1. CaRhO3 in P21/m: r2SCAN, with faces that a learned potential relaxed and DFT didn't formation energy of a 5 nm nanoparticle from MLIP-relaxed slabs (no DFT relaxation) -1.782 eV atom⁻¹
2. Mn4Ni9Hg6 in P4/m: r2SCAN, with faces that a learned potential relaxed and DFT didn't formation energy of a 5 nm nanoparticle from MLIP-relaxed slabs (no DFT relaxation) 0.180 eV atom⁻¹